Computed values

ScAlPAs [#8] by r²SCAN → heat of formation -0.9 eV/atom
Cu4Ge2Se3S3 [#6] by r²SCAN → heat of formation -0.2 eV/atom
HfZrV4Mo2C6 [#6] by PET-OMat-S (machine-learned potential) → heat of formation -0.4 eV/atom
Zr2MoGa2 [#127] by PET-OMAD-S (machine-learned potential) → heat of formation -0.5 eV/atom
Hf6AlGaP [#174] by MACE-MPA-0 (machine-learned potential) → heat of formation -0.6 eV/atom
YScGaN3 [#44] by GGA-PBEsol → heat of formation -1.3 eV/atom
Cd4HgSe5 [I4/mmm] by GGA-PBEsol → heat of formation -0.4 eV/atom
GdAgS2 [#109] by GGA-PBEsol → heat of formation -1.3 eV/atom
MgHg2S3 [Cc] by PET-OMAD-S (machine-learned potential) → heat of formation -0.6 eV/atom
HfTi2Fe3Ir3Ga3 [#44] by HSE → heat of formation -0.6 eV/atom
TaWIrRh5 [Amm2] by r2SCAN+rVV10 → heat of formation -0.5 eV/atom
InBiTa2O8 [I-4] by HSE → heat of formation -2.3 eV/atom
Mg2Sn4Se5Te [#156] by r²SCAN → heat of formation -0.7 eV/atom
SrNi2Ga2 [#129] by OFR2 (remark: doubtful: it includes the strain energy of another functional's geometry) → heat of formation -0.4 eV/atom
HfZr2VN4 [C2] by MACE-MPA-0 (machine-learned potential) → heat of formation -1.6 eV/atom
HfV2C2 [R-3m] by GGA-PBEsol → heat of formation -0.6 eV/atom